First-principles data

O13Si3SrY4 in P6_3, No. 173 by r²SCAN with spin–orbit coupling => magnitude of the valence-band spin splitting 0.00 meV, CB spin splitting 1 meV
potassium nickel fluoride K2NiF6 in Fm-3m, No. 225 by r²SCAN with spin–orbit coupling => magnitude of the valence-band spin splitting 0.00 meV, spin-splitting parameter α of the valence band 0.00 eV Å, CB spin splitting 0.00 meV, spin-splitting strength α in the conduction band 0.00 eV Å